DFT results

At the LAK level, LaBiIn2O6 in #187 shows a mh* (harmonic average over directions) of 1.905 m₀.
According to PBEsol+D3(BJ), C12H8AgN5O3 in C2 (at 4 GPa) has a mh* (harmonic average over directions) of 3.348 m₀.